DFT results

Boltzmann equation in r²SCAN+rVV10 predicts that monoclinic zirconium nitride iodide (P21/c, #14) (temperature: 300) has a κl,avg (300 K, phonon BTE, r2SCAN) of 5.83 W/(m·K).